DFT results

MnCo2Sn (P4/mmm) by LDA => DOS within ~0.4 eV of E<sub>F</sub> 0.608 states/eV per atom, spin polarisation in the vicinity of the Fermi level 27.72 %, maximum atom-resolved spin moment 3.086 μ_B; vs experiment: MnCo2Sn (L2_1, Fm-3m): ordered moment = 3.6 μB (for Mn)
trigonal Ti<sub>6</sub>Sn<sub>2</sub>O (P-3m1, No. 164), v<sub>Ti</sub><sup>×</sup> defect, cell size N<sub>atoms</sub> = 27 by HSEsol => DOS within ~0.4 eV of E<sub>F</sub> 0.628 states/eV per atom
rhombohedral Y<sub>8</sub>Pt<sub>3</sub>PSe<sub>4</sub> (R-3m, No. 166) by AM05 => DOS within ~0.4 eV of E<sub>F</sub> 0.637 states/eV per atom
Au5Zn4Al (P4/mmm) by PBEsol (remark: doubtful) => DOS within ~0.4 eV of E<sub>F</sub> 0.223 states/eV per atom
cubic AgCuAl<sub>6</sub> (Fm-3m, No. 225), Mn<sub>Cu</sub> defect, substitution level 1/4 by HSE12 => DOS within ~0.4 eV of E<sub>F</sub> 0.326 states/eV per atom, total spin magnetic moment of the cell 3.947 μ_B, maximum atom-resolved spin moment 4.246 μ_B
A15 Mo3Pt (Pm-3n), Mn substituting for Mo, 1 in 24 by PBEsol => DOS within ~0.4 eV of E<sub>F</sub> 0.981 states/eV per atom, spin polarisation in the vicinity of the Fermi level -2.69 %, total spin magnetic moment of the cell 1.713 μ_B, maximum atom-resolved spin moment 2.218 μ_B
HfCoSi (Pnma), Bi substituting for Co, 1 in 8 by r²SCAN+rVV10 => DOS within ~0.4 eV of E<sub>F</sub> 0.546 states/eV per atom
cubic SrYIr<sub>4</sub> (F-43m, No. 216), Na<sub>Sr</sub> defect, substitution level 1/4 by r²SCAN => DOS within ~0.4 eV of E<sub>F</sub> 0.630 states/eV per atom
ScZr5Ru4 (P4/mmm) by r²SCAN+SOC => DOS within ~0.4 eV of E<sub>F</sub> 0.710 states/eV per atom
trigonal Ta<sub>5</sub>Al<sub>3</sub>C (P-31m, No. 162) by PBEsol => DOS within ~0.4 eV of E<sub>F</sub> 0.420 states/eV per atom
cubic Ba<sub>2</sub>MgBiO<sub>6</sub> (Fm-3m, No. 225) by r²SCAN => DOS within ~0.4 eV of E<sub>F</sub> 0.735 states/eV per atom
MgNiSi3 (I4mm) by r²SCAN => DOS within ~0.4 eV of E<sub>F</sub> 0.313 states/eV per atom